Computed values

## ScGeNbO6 (P42nm)
r2SCAN results
average Sc Bader charge: 2.14 e
average Ge Bader charge: 2.58 e
average Nb Bader charge: 2.91 e
average O Bader charge: -1.27 e

## GdCrOS2 (C2/m)
r2SCAN results
average Gd Bader charge: 2.05 e
average Cr Bader charge: 1.48 e
average O Bader charge: -1.33 e
average S Bader charge: -1.11 e

## Ti4N3 (titanium nitride) (I4/mmm)
r2SCAN results
average Ti Bader charge: 1.43 e
average N Bader charge: -1.91 e

## Rh3InGa2 (P4/mmm)
r2SCAN results
average Rh Bader charge: -0.67 e
average In Bader charge: 0.64 e
average Ga Bader charge: 0.68 e

## Zr2Zn16Al (R3m)
r2SCAN results
average Zr Bader charge: 1.43 e
average Zn Bader charge: -0.22 e
average Al Bader charge: 0.60 e

## RbYZnCl6 (rubidium yttrium zinc chloride) (P-31c)
r²SCAN+rVV10 results
average Rb Bader charge: 0.89 e
average Y Bader charge: 2.19 e
average Zn Bader charge: 1.24 e
average Cl Bader charge: -0.72 e

## HfTi2Ni2Pd2As4 (Pm)
r2SCAN results
average Hf Bader charge: 1.66 e
average Ti Bader charge: 1.46 e
average Ni Bader charge: -0.16 e
average Pd Bader charge: -0.42 e
average As Bader charge: -0.86 e

## Cs2GaBr5 (cesium gallium bromide) (I4mm)
r²SCAN+rVV10 results
average Cs Bader charge: 0.86 e
average Ga Bader charge: 1.41 e
average Br Bader charge: -0.62 e

## Pd2InO4 (palladium indium oxide) (I41/a)
r2SCAN results
average Pd Bader charge: 1.03 e
average In Bader charge: 1.99 e
average O Bader charge: -1.01 e

## Ti2IrPdGa2 (P-6m2)
r2SCAN results
average Ti Bader charge: 1.32 e
average Ir Bader charge: -1.70 e
average Pd Bader charge: -1.10 e
average Ga Bader charge: 0.09 e

## Ni2ZrTe3 (C2/m)
r2SCAN results
average Ni Bader charge: 0.00 e
average Zr Bader charge: 1.67 e
average Te Bader charge: -0.56 e

## CaCu5-type SrCu5 (P6/mmm)
r2SCAN results
average Sr Bader charge: 1.34 e
average Cu Bader charge: -0.27 e

## Ba5TaN5 (barium tantalum nitride) (Pbcm)
r2SCAN results
average Ba Bader charge: 1.33 e
average Ta Bader charge: 2.28 e
average N Bader charge: -1.78 e

## Ba2BiPtO6 (barium bismuth platinum oxide) (Fm-3m)
r2SCAN results
average Ba Bader charge: 1.60 e
average Bi Bader charge: 2.19 e
average Pt Bader charge: 1.64 e
average O Bader charge: -1.17 e

## FeC6O2N6H8 (C2/m)
r²SCAN+rVV10 results
average Fe Bader charge: 1.59 e
average C Bader charge: 1.31 e
average O Bader charge: -1.21 e
average N Bader charge: -1.43 e
average H Bader charge: 0.20 e

## ZrPd3Si3 (zirconium palladium silicide) (Cmcm)
r2SCAN results
average Zr Bader charge: 1.56 e
average Pd Bader charge: -0.60 e
average Si Bader charge: 0.08 e

## Y5PtZn4 (P4/mmm)
r2SCAN results
average Y Bader charge: 1.54 e
average Pt Bader charge: -2.01 e
average Zn Bader charge: -1.42 e

## In2Sn intermetallic (I4/mmm)
r2SCAN results
average In Bader charge: 0.05 e
average Sn Bader charge: -0.09 e

## Ba3Pt2Zn4 intermetallic (C2/m)
r2SCAN results
average Ba Bader charge: 1.23 e
average Pt Bader charge: -1.39 e
average Zn Bader charge: -0.23 e

## Mn2NiAl intermetallic (I-4m2)
r2SCAN results
average Mn Bader charge: -0.02 e
average Ni Bader charge: -1.19 e
average Al Bader charge: 1.23 e

## CsKGeSeS2 (C2/m)
r²SCAN+rVV10 results
average Cs Bader charge: 0.81 e
average K Bader charge: 0.83 e
average Ge Bader charge: 1.30 e
average Se Bader charge: -0.93 e
average S Bader charge: -1.01 e

## Hf2Ta3Ru intermetallic (P63/mmc)
r2SCAN results
average Hf Bader charge: 1.29 e
average Ta Bader charge: -0.21 e
average Ru Bader charge: -1.96 e

## Dy5Ir4Si10 (P4/mbm)
r2SCAN results
average Dy Bader charge: 1.60 e
average Ir Bader charge: -2.04 e
average Si Bader charge: 0.02 e

## Sr2RhPtIn4 intermetallic (Amm2)
r2SCAN results
average Sr Bader charge: 1.36 e
average Rh Bader charge: -1.19 e
average Pt Bader charge: -1.50 e
average In Bader charge: -0.01 e

## Ag5Au6Zn intermetallic (Cmmm)
r2SCAN results
average Ag Bader charge: 0.20 e
average Au Bader charge: -0.27 e
average Zn Bader charge: 0.62 e

## Sc8P3Se4 (C2/m)
r2SCAN results
average Sc Bader charge: 1.51 e
average P Bader charge: -1.99 e
average Se Bader charge: -1.53 e

## Mn3GaC2 (P63/mmc)
r2SCAN results
average Mn Bader charge: 0.98 e
average Ga Bader charge: -0.26 e
average C Bader charge: -1.34 e

## Ra2MnCl6 (radium manganese chloride) (P21/c)
r²SCAN+U+rVV10 results
average Ra Bader charge: 1.66 e
average Mn Bader charge: 1.44 e
average Cl Bader charge: -0.79 e

## Ba2SbAs (Cm)
r²SCAN+rVV10 results
average Ba Bader charge: 1.26 e
average Sb Bader charge: -1.16 e
average As Bader charge: -1.35 e

## Ba3Ag3In2 intermetallic (Cmcm)
r2SCAN results
average Ba Bader charge: 1.14 e
average Ag Bader charge: -0.87 e
average In Bader charge: -0.39 e

## CsHgBr3 (cesium mercury bromide) (C2/c)
r²SCAN+rVV10 results
average Cs Bader charge: 0.87 e
average Hg Bader charge: 0.71 e
average Br Bader charge: -0.53 e

## Fe3BO6 (Pnma)
r²SCAN+U results
average Fe Bader charge: 1.93 e
average B Bader charge: 2.42 e
average O Bader charge: -1.37 e